First-principles data

InGaZnO4 (amorphous, low density, 5.24 g/cm³), In atom (with a share of the trapped electrons; neighbours O at 2.07, 2.22 and 2.26 Å; nearest metal In at 2.81 Å; 4.02 Å from the defect) at an O vacancy holding one H (charge -1; as H on metal; the missing O was bonded to 2 Ga and 1 Zn; nearest metals Ga at 1.8 Å, Zn at 2.0 Å, Ga at 2.8 Å, Zn at 3.1 Å and Zn at 3.6 Å) by r²SCAN (remark: a learned potential made the glass; it may ionize in a larger cell; metals trap two of the electrons, and in HSE06 such forms are almost never as stable as charge +1) => n_s(defect) − n_s(no defect) within the same atom's sphere 0.24